Q: What does GFN1-xTB (tight binding) give for tetragonal PbGe$_{2}$Si$_{5}$ [I$\bar{4}$2m]?
A: The elastic constant C$_{44}$ is 42.11 GPa, the Poisson's ratio (Voigt–Reuss–Hill average) is 0.293, the polycrystalline longitudinal sound velocity is 5.226 km s⁻¹, the S-wave velocity of the polycrystalline material is 2.829 km s⁻¹ and the Debye temperature (elastic) is 322.9 K.

Task: estimate the PET-OMAD-S (machine-learned potential) result for orthorhombic Mo-Al compound MoAl [Pmma].
Answer: volume 15 Å^3/atom

Task: estimate the HSE06 result for monoclinic Sn$_{5}$GeSi$_{3}$C [Cm] (biaxially strained by -1.5% in the (001) plane).
Answer: volume 24 Å^3/atom

Task: estimate the PET-OMat-S (machine-learned potential) result for IrNiGe4 [P4/mmm].
Answer: volume 17 Å^3/atom

Task: estimate the PET-OMat-S (machine-learned potential) result for orthorhombic Ni$_{3}$S (nickel sulfide) [Cmcm].
Answer: volume 12 Å^3/atom

Q: What does BLYP give for rhombohedral CsK$_{2}$InCl$_{6}$ (cesium potassium indium chloride) [R$\bar{3}$]?
A: The K$_{0}$ is 12 GPa.

Q: What does PBEsol on HSE06 bands + SOC give for rhombohedral InGaZnO$_{4}$ (indium gallium zinc oxide) [R3m] (at a pressure of 4 GPa)?
A: The orientation-averaged electron mobility at room temperature is 325.9 cm2/V·s, the basal-plane electron mobility at room temperature is 345.4 cm2/V·s and the electron mobility parallel to c at room temperature is 286.8 cm2/V·s.
Experimentally, InGaZnO4 (amorphous) has an electron mobility of 15 cm²/(V s) (Hall mobility, high-quality film, as deposited, 3-5e19 carriers per cm3) and an electron mobility of 2.5 cm²/(V s) (Hall mobility, low-quality film (low laser fluence), as deposited, 3-5e19 carriers per cm3).

Task: estimate the r2SCAN result for LaRhAsO [P4/nmm].
Answer: ρ$_{ph}$(300 K) in the ab plane 55.59 μΩ·cm, phonon-limited electrical resistivity ρ$_{c}$ at room temperature 13970 μΩ·cm, electron-phonon coupling constant λ 1.222 and 300 K electron mean free path 2.947 nm